Computed values

We ran r²SCAN+U shifted to the HSE06 gap on BaMnO2Cl (space group Cmcm) and found that its long-wavelength refractive index is 1.80, its high-frequency dielectric constant is 3.26, its n(589 nm) is 1.84, its long-wavelength birefringence is 0.187, its Δn(589 nm) is 0.207 and its V-number is 35. We ran r²SCAN shifted to the HSE06 gap+SOC on MgCd3Te4 (space group P-43m) and found that its long-wavelength refractive index is 2.53, its high-frequency dielectric constant is 6.42, its n(589 nm) is 2.85, its direct absorption edge (α = 1 μm⁻¹) is 1.80 eV, its computed onset energy in excess of the band gap Eg is 0.06 eV and its direct absorption edge (α = 10 μm⁻¹) is 3.00 eV. We ran r²SCAN shifted to the HSE06 gap on AgInO(SeO4) (space group C2/c) and found that its long-wavelength refractive index is 1.90, its high-frequency dielectric constant is 3.59, its n(589 nm) is 1.95, its long-wavelength birefringence is 0.039, its Δn(589 nm) is 0.043 and its direct absorption edge (α = 1 μm⁻¹) is 2.90 eV. We ran r²SCAN shifted to the HSE06 gap on CaCuF4 (space group Cmc21) and found that its long-wavelength refractive index is 1.51, its high-frequency dielectric constant is 2.29, its n(589 nm) is 1.53, its long-wavelength birefringence is 0.097, its Δn(589 nm) is 0.106 and its V-number is 41. We ran r²SCAN+rVV10 shifted to the HSE06 gap on P3N3Cl3F3 (space group Cmc21) and found that its long-wavelength refractive index is 1.64, its high-frequency dielectric constant is 2.70, its n(589 nm) is 1.66, its long-wavelength birefringence is 0.031, its Δn(589 nm) is 0.033 and its V-number is 56. We ran r²SCAN+rVV10 shifted to the HSE06 gap on TlPSe2S (space group Immm) and found that its long-wavelength refractive index is 2.66, its high-frequency dielectric constant is 7.09, its n(589 nm) is 2.96, its long-wavelength birefringence is 0.308, its Δn(589 nm) is 0.463 and its direct absorption edge (α = 1 μm⁻¹) is 1.92 eV. We ran r²SCAN+rVV10 shifted to the HSE06 gap on C9H15BN8 (space group P-1) and found that its long-wavelength refractive index is 1.66, its high-frequency dielectric constant is 2.75, its n(589 nm) is 1.68, its long-wavelength birefringence is 0.163, its Δn(589 nm) is 0.174 and its V-number is 40. We ran r²SCAN+rVV10 shifted to the HSE06 gap on MoSbOF9 (space group P21/c) and found that its long-wavelength refractive index is 1.58, its high-frequency dielectric constant is 2.51, its n(589 nm) is 1.60, its long-wavelength birefringence is 0.052, its Δn(589 nm) is 0.055 and its V-number is 47. When Mg5Te4S (space group I-4m2) is calculated with r²SCAN+rVV10 shifted to the HSE06 gap, the long-wavelength refractive index is 2.24, the high-frequency dielectric constant is 5.00, the n(589 nm) is 2.36, the long-wavelength birefringence is 0.023, the Δn(589 nm) is 0.032 and the V-number is 13. As measured, SnO (P4/nmm) has a refractive index of 2.78 (at 589 nm). We ran r²SCAN shifted to the HSE06 gap on tin monoxide (space group P212121) and found that its long-wavelength refractive index is 2.64, its high-frequency dielectric constant is 6.97, its n(589 nm) is 2.83, its long-wavelength birefringence is 0.399, its Δn(589 nm) is 0.186 and its direct absorption edge (α = 1 μm⁻¹) is 1.60 eV. We ran r²SCAN+U shifted to the HSE06 gap on Li4CuCo5O12 (space group C2/m) and found that its long-wavelength refractive index is 2.79, its high-frequency dielectric constant is 7.80, its n(589 nm) is 2.62, its long-wavelength birefringence is 0.706, its Δn(589 nm) is 0.951 and its direct absorption edge (α = 1 μm⁻¹) is 1.11 eV. We ran r²SCAN shifted to the HSE06 gap on K2MoH7 (space group C2/c) and found that its long-wavelength refractive index is 1.99, its high-frequency dielectric constant is 3.98, its n(589 nm) is 2.07, its long-wavelength birefringence is 0.229, its Δn(589 nm) is 0.316 and its direct absorption edge (α = 1 μm⁻¹) is 3.51 eV.